When O2 Ti1 (anatase, I41/amd) is measured, the electron mass is 1 m_e (single crystal). According to r²SCAN, over all directions, O2 Ti1 (Pbcn) has an electron band mass of 2.22 m₀. According to r²SCAN, over all directions, As4 K1 Na3 Pt4 S8 (P1) has an electron band mass of 0.70 m₀.